1. N1 Ti1 Zr1(0 0 1) slab in C2/m, film thickness 19.7 Å: vdW-DF-C09 density of states within about 0.2 eV of the Fermi level 0.920 states/eV per atom
2. Fe5Co6Al, (001) film, about 12 Å thick ({110} on the underlying cubic axes), with Ir for the outermost Co: HSE density of states within about 0.2 eV of the Fermi level 0.248 states/eV per atom, spin polarisation near the Fermi level -5.51 %, largest spin moment on one atom 3.485 μB
3. Sr2Au in Pnnm, (001) surface, 9.0 Å film: GGA-PBEsol density of states within about 0.2 eV of the Fermi level 0.734 states/eV per atom
4. Al1 Co2 Cu2(1 0 1) slab in I4/mmm, film thickness 8.2 Å: GGA-PBEsol density of states within about 0.2 eV of the Fermi level 1.026 states/eV per atom, spin polarisation near the Fermi level -57.00 %, largest spin moment on one atom 1.519 μB
5. Al1 Co3 Zr2(10$\bar{1}$0) slab in P6$_3$/mmc, film thickness 4.4 Å: r2SCAN+rVV10 density of states within about 0.2 eV of the Fermi level 0.924 states/eV per atom, spin polarisation near the Fermi level -22.69 %, largest spin moment on one atom 1.884 μB
6. Mo4 Ta1 W4, (100) slab, thickness: approx. 10 Å, indexing: ordered cell, substitution: Cr for outermost Mo: r²SCAN density of states within about 0.2 eV of the Fermi level 0.738 states/eV per atom, spin polarisation near the Fermi level 4.44 %, largest spin moment on one atom 3.364 μB
7. Ge2 Y1 Zn2(1 1 0) slab in Cmcm, film thickness 7.8 Å: r2SCAN+SOC density of states within about 0.2 eV of the Fermi level 0.397 states/eV per atom
8. Hf2Ti3CN4 in I4mm, (110) surface, 6.5 Å film: r2SCAN+SOC density of states within about 0.2 eV of the Fermi level 0.347 states/eV per atom
9. Ba2 In1 Mg6(1 0 0) slab in C2/m, film thickness 21.2 Å: r2SCAN+D3(BJ) (remark: doubtful) density of states within about 0.2 eV of the Fermi level 0.575 states/eV per atom
10. La2Sb in I4/mmm, (100) surface, 9.1 Å film: r²SCAN density of states within about 0.2 eV of the Fermi level 1.248 states/eV per atom
11. Ge1 Ni4 Si3(0 1 0) slab in Pmn2$_1$, film thickness 10.4 Å: r²SCAN (remark: doubtful) density of states within about 0.2 eV of the Fermi level 0.354 states/eV per atom
12. Ag1 Hf1, (001) slab, about 13 Å thick, with tantalum in place of the outermost hafnium: r²SCAN density of states within about 0.2 eV of the Fermi level 0.746 states/eV per atom
13. RhAu4, (101) film, about 10 Å thick ({531} on the underlying cubic axes): GGA-PBEsol (remark: doubtful) density of states within about 0.2 eV of the Fermi level 0.848 states/eV per atom
14. Ge2 Si2 Ti5 W1 in Cmmm: rev-vdW-DF2 density of states within about 0.2 eV of the Fermi level 0.773 states/eV per atom
15. Ga1 In1 N2 Sc4(11$\bar{2}$0) slab in P$\bar{6}$m2, film thickness 8.0 Å: LDA density of states within about 0.2 eV of the Fermi level 0.684 states/eV per atom
16. Hf2Au3Cu in P4mm, (110) surface, 7.4 Å film: GGA-PBEsol density of states within about 0.2 eV of the Fermi level 0.514 states/eV per atom
17. Co1 Mo1 Ni2 Si5(1 0 0) slab in Imm2, film thickness 3.8 Å: HSE density of states within about 0.2 eV of the Fermi level 0.476 states/eV per atom
18. Au5 Cu6 Ni1(0 1 0) slab in Cmmm, film thickness 17.5 Å: r²SCAN density of states within about 0.2 eV of the Fermi level 0.278 states/eV per atom
19. Mg2PdAu6 in C2/m, (010) surface, 3.9 Å film: HSE density of states within about 0.2 eV of the Fermi level 0.309 states/eV per atom
20. Au1 Mo1 Zr2(1 1 0) slab in P4/mmm, film thickness 4.8 Å: HSE03+SOC (remark: doubtful) density of states within about 0.2 eV of the Fermi level 0.679 states/eV per atom
21. TiRh2, (010) film, about 12 Å thick, with Ta for the outermost Ti: r²SCAN density of states within about 0.2 eV of the Fermi level 0.521 states/eV per atom
22. Ba1 Zn2(1 1 0) slab in Imma, film thickness 8.4 Å: r²SCAN density of states within about 0.2 eV of the Fermi level 0.713 states/eV per atom
23. Ni3GeTe2 in P63/mmc, sheet, 2 layers: HSE06+D3(BJ) density of states within about 0.2 eV of the Fermi level 0.383 states/eV per atom
24. Ag2 Ba1 Ga4 Pd1(10$\bar{1}$0) slab in R$\bar{3}$m, film thickness 6.3 Å: r2SCAN+D3(BJ)-ATM density of states within about 0.2 eV of the Fermi level 0.371 states/eV per atom
25. As2 Ca1 Cu2(11$\bar{2}$0) slab in P$\bar{3}$m1, film thickness 6.0 Å: LDA density of states within about 0.2 eV of the Fermi level 0.791 states/eV per atom
26. B2 Co1 Fe2 Pt1 in Fmm2: HISS (remark: doubtful: the run may have ended in a false, metastable or unconverged electronic or spin state) density of states within about 0.2 eV of the Fermi level 0.230 states/eV per atom, spin polarisation near the Fermi level -35.03 %, largest spin moment on one atom 2.853 μB
27. Sr2AuIn3 in Cm: GGA-PBEsol density of states within about 0.2 eV of the Fermi level 0.488 states/eV per atom, shear modulus (Hill average) 24.00 GPa, Young's modulus (Hill average) 61.61 GPa, Poisson's ratio (Hill average) 0.283, longitudinal speed of sound in a polycrystal 3.299 km/s, transverse speed of sound in a polycrystal 1.814 km/s
28. Al3 Au2 Hf2 Rh1 Zr1 in Amm2: GGA-PBEsol density of states within about 0.2 eV of the Fermi level 0.495 states/eV per atom, shear modulus (Hill average) 71.28 GPa, Young's modulus (Hill average) 185.6 GPa, Poisson's ratio (Hill average) 0.302, longitudinal speed of sound in a polycrystal 4.826 km/s, transverse speed of sound in a polycrystal 2.571 km/s
29. B1 Pt1 in I4/mmm: TM density of states within about 0.2 eV of the Fermi level 0.095 states/eV per atom
30. Mg2 Rh1 Zr1 in I4/mmm: r2SCAN+SOC density of states within about 0.2 eV of the Fermi level 0.491 states/eV per atom
31. Au3 Cu7(1 0 0) slab in C2/m, film thickness 13.3 Å: r²SCAN (remark: doubtful) density of states within about 0.2 eV of the Fermi level 0.250 states/eV per atom
32. Cu4 Ru1 Y5, (110) slab, about 7 Å thick, with silver in place of the outermost copper: HSE density of states within about 0.2 eV of the Fermi level 0.657 states/eV per atom